Simulation summary

When a hydrogen interstitial defect in rhombohedral PtSi64 in #166 is calculated with r²SCAN, against HSE06's band edges, the donor depth below Ec is 0.19 eV, the deepest defect level measured from the nearest band edge is 0.19 eV, the acceptor ionisation energy (EA − EV) is 0.65 eV and the formation energy of interstitial H⁺ with the Fermi level at the valence band maximum is 0.95 eV.